Calculated properties

We ran PBEsol on chalcopyrite GaAlN2 (-1.5% (001) biaxial strain) and found that its volume is 10.8 Å³ per atom. When CdSn4Te5 (space group I4/mmm) is calculated with PET-OMat-S (machine-learned potential) (remark: without LO-TO splitting), the top optical phonon is 116 cm⁻¹. We ran SevenNet-0 (machine-learned potential) on Cs4Sn3PbSb4 (space group P3m1) (-1.6% (10-10) biaxial strain) (remark: without LO-TO splitting) and found that its top optical phonon is 132 cm⁻¹. We ran r2SCAN on BeZn2CdTe4 (space group P-42m) and found that its energy of formation is -0.51 eV per atom.